Simulation summary

[AM05] Zr2VCN2 (010) surface (Imm2, no. 44), t_film = 4.5 Å: vacuum work function = 2.3 eV